DFT results

AlIr2Mn2Ti2Si (No. 115) was studied in DFT-r2SCAN, where its magnetization M equals 0.12 μ_B/atom.
Within r2SCAN+U, BaPuO4(OH)·H2O (No. 2) is found to have a magnetization M of 0.00 μ_B/atom.
NiFeB2 (No. 38) was studied in DFT-r2SCAN, where its magnetization M equals 0.00 μ_B/atom.
Within DFT-r2SCAN, Ta2NbCo9 (R-3m) is found to have a magnetization M of 0.47 μ_B/atom.
Within DFT-r2SCAN, Co7W (No. 187) is found to have a magnetization M of 1.10 μ_B/atom.
Within DFT-r2SCAN, Mg2Sc3 (No. 166) is found to have a magnetization M of 0.17 μ_B/atom.
PuNa2Br2Cl4 (No. 12) was studied in r2SCAN+U, where its magnetization M equals 0.44 μ_B/atom.
Within DFT-r2SCAN, VAg3Au12 (P4/mmm) is found to have a magnetization M of 0.00 μ_B/atom.
Within DFT-r2SCAN, CrNi5Rh6 (Cmmm) is found to have a magnetization M of 0.52 μ_B/atom.
Within DFT-r2SCAN, ScZrSn (P4/nmm) is found to have a magnetization M of 0.00 μ_B/atom.
CrTa2S6 (C2/m) was studied in r2SCAN+rVV10, where its magnetization M equals 0.00 μ_B/atom.
Ni2AmGeP (No. 107) was studied in DFT-r2SCAN, where its magnetization M equals 0.00 μ_B/atom.
Within DFT-r2SCAN, Mn4Se3S2 (No. 12) is found to have a magnetization M of 0.00 μ_B/atom.
IrMnGe2 (No. 59) was studied in DFT-r2SCAN, where its magnetization M equals 0.80 μ_B/atom.
Within r2SCAN+rVV10, NaAg2Np3S8 (R3m) is found to have a magnetization M of 0.00 μ_B/atom.
Within DFT-r2SCAN, IrRh6Fe (No. 123) is found to have a magnetization M of 0.00 μ_B/atom.
Zn4NbZr (No. 216) was studied in DFT-r2SCAN, where its magnetization M equals 0.00 μ_B/atom.
Within r2SCAN+rVV10, CrNa2SbTe4 (No. 10) is found to have a magnetization M of 0.38 μ_B/atom.
NaNpO6As (No. 2) was studied in DFT-r2SCAN, where its magnetization M equals 0.11 μ_B/atom.
Within DFT-r2SCAN, Ni2CoSc6 (No. 71) is found to have a magnetization M of 0.00 μ_B/atom.
Within DFT-r2SCAN, Rh2Pd3Pt2 (C2/m) is found to have a magnetization M of 0.66 μ_B/atom.
CoMnZrHf (No. 216) was studied in DFT-r2SCAN, where its magnetization M equals 0.00 μ_B/atom.
Within DFT-r2SCAN, MgZrCu (P-62m) is found to have a magnetization M of 0.18 μ_B/atom.
LiFeSiO4 (Pc) was studied in r2SCAN+U, where its magnetization M equals 0.00 μ_B/atom.
SnCoHf (No. 216) was studied in DFT-r2SCAN, where its magnetization M equals 0.00 μ_B/atom.
Sn2PtPd3Gd2 (No. 156) was studied in DFT-r2SCAN, where its magnetization M equals 1.80 μ_B/atom.
SnRhRuMn (No. 216) was studied in DFT-r2SCAN, where its magnetization M equals 0.00 μ_B/atom.
CrBiO4 (No. 65) was studied in r2SCAN+U, where its magnetization M equals 0.00 μ_B/atom.
Within r2SCAN+rVV10, C10H10FeN4O10 (No. 2) is found to have a magnetization M of 0.11 μ_B/atom.
Within DFT-r2SCAN, BiNb4Se8 (Imm2) is found to have a magnetization M of 0.04 μ_B/atom.
Within DFT-r2SCAN, NiMnV6 (No. 123) is found to have a magnetization M of 0.08 μ_B/atom.
Within DFT-r2SCAN, NiY6Si2S14 (No. 143) is found to have a magnetization M of 0.09 μ_B/atom.